{"compound": "an O vacancy with added 2 H near the interface of amorphous Al2O3 on amorphous SiO2", "system": "5.2 Å into the amorphous Al2O3 from interface 1", "method": "DFT (r2SCAN)", "remark": "one site in one model; the passivant doesn't stay bonded at the defect; includes a wider rearrangement of the stack; an unsure charge correction; the same calculation in HSE06 missed its lab check", "(+4/+2) charge transition level above the a-Al2O3 VBM [eV]": 1.30}